crystal, functional, elastic stiffness constant C33 [GPa], elastic stiffness constant C44 [GPa], elastic stiffness constant C66 [GPa]
antiferroelectric orthorhombic HfO3Pb, LAK, 263, 80.2, 86.6